zirconium(IV) oxide (ZrO2) [Pca21], Cr_Zr by HSE06 => nearest-neighbour Cr–O distance, charge state +2 1.58 Å, displacement of Cr from the lattice site in charge state +2 0.24 Å, nearest-neighbour Cr–O distance, charge state +1 1.59 Å, displacement of Cr from the lattice site in charge state +1 0.33 Å, nearest-neighbour Cr–O distance, charge state 0 1.78 Å, displacement of Cr from the lattice site in charge state 0 0.26 Å